We ran r2SCAN on a Si vacancy with 3 N in place of 3 C beside it near the interface of SiO2 on the polar faces of 4H-SiC (interface 1 (SiO₂ on the silicon face, (0001), of 4H-SiC), 3.2 Å into the 4H-SiC) (remark: one site in one model; shallow levels aren't counted) and found that its trap charge state in equilibrium with EF at Ev of 4H-SiC is 0.00 e and its most stable charge state when EF lies at the CBM of 4H-SiC is -1 e.